DFT results

formula & symmetry & theory & result & observed \\
\hline
TmVO4 & I4_1/amd & Boltzmann equation in r2SCAN & share of the lattice thermal conductivity that is tunnelling between modes at 300 K by the Boltzmann equation in r2SCAN 4.89 %; ratio of the best direction's lattice thermal conductivity to the worst's at 300 K by the Boltzmann equation in r2SCAN 1.23; lattice thermal conductivity in its worst direction at 300 K by the Boltzmann equation in r2SCAN 6.89 W/(m K); mean width of the phonons, as a share of their frequency, at 300 K by the Boltzmann equation in r2SCAN 2.25 %; mean lattice thermal conductivity at 300 K by the Boltzmann equation in r2SCAN 7.41 W/(m K); mean lattice thermal conductivity in r2SCAN at 300 K in grains of 20 nm 3.42 W/(m K) & - \\
powellite (CaMoO4) & - & Boltzmann equation in r2SCAN & share of the lattice thermal conductivity that is tunnelling between modes at 300 K by the Boltzmann equation in r2SCAN 10.88 %; ratio of the lattice thermal conductivity in r2SCAN at 300 K in the best direction to that in the worst 1.09; lattice thermal conductivity in r2SCAN at 300 K in the worst direction 3.30 W/(m K); mean width of the phonons, as a share of their frequency, in r2SCAN at 300 K 2.4 %; mean lattice thermal conductivity at 300 K by the Boltzmann equation in r2SCAN 3.50 W/(m K) & thermal conductivity = 3.97 W/(m K) (298 K) \\